rSCAN run on rhombohedral germanium(II) telluride finished: energy of formation = 0.0 eV per atom [experimental value: formation enthalpy = -32.64 kJ/mol, or -0.16912 eV/atom (298 K)]
GGA-PBEsol run on MoVC2 (R-3m) finished: energy of formation = -0.2 eV per atom
r²SCAN run on rock salt strontium monosulfide finished: energy of formation = -2.5 eV per atom [experimental value: formation enthalpy = -472.4 kJ/mol (298 K)]
GGA-PBEsol run on YIr2Si2 (I4/mmm) finished: energy of formation = -1.1 eV per atom